With r²SCAN, we obtain for Al₈Pd₂Co (C2/m) a n(Co 3d) per atom summed over filled states of 8.1, a DOS-weighted average of E − EF over occupied Co 3d states of -2.01 eV, a n(Pd 4d) per atom summed over filled states of 9.3, a DOS-weighted average of E − EF over occupied Pd 4d states of -4.60 eV, a n(Al 3p) per atom summed over filled states of 2.2 and a DOS-weighted average of E − EF over occupied Al 3p states of -4.28 eV.
Calculations on C₂₄H₁₈BrCo₂KO₈ (P-1) with r²SCAN+rVV10 yield a n(C 2p) per atom summed over filled states of 2.6, an occupied C 2p band center relative to the valence band maximum of -5.34 eV, a n(O 2p) per atom summed over filled states of 4.7, an occupied O 2p band center relative to the valence band maximum of -3.45 eV, a n(Br 4p) per atom summed over filled states of 5.8 and an occupied Br 4p band center relative to the valence band maximum of -0.07 eV.
Calculations on In₃PbTl₃Br₈ (R-3m) with r²SCAN+rVV10 yield a n(In 5s) per atom summed over filled states of 1.9, an occupied In 5s band center relative to the valence band maximum of -2.69 eV, a n(In 5p) per atom summed over filled states of 0.8, a n(Br 4p) per atom summed over filled states of 5.4 and an occupied Br 4p band center relative to the valence band maximum of -2.72 eV.
Calculations on ThReBr (P-3m1) with r²SCAN+rVV10 yield a n(Br 4p) per atom summed over filled states of 5.3 and a DOS-weighted average of E − EF over occupied Br 4p states of -4.89 eV.